At the HSE06 level, an ultrathin sheet of GeSb$_4$SnTe$_8$ shows a computed direct gap E$_g$,dir of 1.097 eV. At the PBEsol level, Hg$_3$STe$_2$ (P3m1, No. 156) shows a theoretical density of 7.823 g/cm^3, an average nearest-neighbor distance of 2.685 Å, a unit-cell parameter a of 4.463 Å and a ⟨d$_{NN}$⟩ (Hg site, 4-fold coordination) of 2.738 Å. At the CHGNet 0.3.0 (machine-learned potential) level, N$_2$SbTh$_2$ (I4/mmm, No. 139) (under biaxial strain of -3% in the (001) plane) shows a minimum optical phonon frequency ω$_{min}$ at the Γ point (imaginary modes negative) of 50.09 1/cm. According to PBEsol, GeSi2 (Imma) (at 1.5 GPa) has a V/N of 20.6 Å3/atom. At the WC level, C$_2$CrTi (R$\bar{3}$m, No. 166) (uniaxially strained by -3.6% along [0001], zero transverse strain) shows a DOS near E$_F$ (about ±0.2 eV) of 0.529 states/eV per atom and an average band velocity magnitude at E$_F$ of 2.854 10⁵ m/s. At the PBE level, Al$_3$As$_3$B$_2$N$_2$ (R3m, No. 160) (pressure: 4 GPa) shows a V/N of 13.9 Å3/atom. At the PBEsol level, O$_6$Pb$_2$ReTi (Fm$\bar{3}$m, No. 225) shows a theoretical density of 10.13 g/cm^3, an average nearest-neighbor distance of 2.126 Å, a unit-cell parameter a of 7.874 Å and a ⟨d$_{NN}$⟩ (Pb site, 12-fold coordination) of 2.784 Å. At the PBEsol level, A15 Mo$_3$Os (Pm$\bar{3}$n, No. 223) (under biaxial strain of -1.2% in the (001) plane) (remark: without LO-TO splitting) shows a highest Γ-point phonon frequency of 306 1/cm.